formula; case; theory; remark; surface stress along the 5.81 Å cell edge (tensile positive) [N/m]; in-plane surface stress normal to the 5.81 Å lattice vector (positive = tensile) [N/m]; magnitude of the shear component of the surface stress along the 5.81 Å axis [N/m]
isolated Al2O3(001) slab of 6 cation layers built from the θ phase (C2/m); 2×1 slab supercell, top and bottom each binding 5 H2O per 34 Å² cell, (hkl) in the 11.8 × 2.9 × 5.6 Å setting; r2SCAN+rVV10; not checked against measurements; -1.03; 0.38; 0.48